At the PBEsol level, Mg2NaAlTe4 (I-42m) (remark: without LO-TO splitting) shows a highest Γ-point phonon frequency of 310 1/cm.
According to PBEsol, antifluorite K₂S (remark: without LO-TO splitting) has a highest Γ-point phonon frequency of 169 1/cm.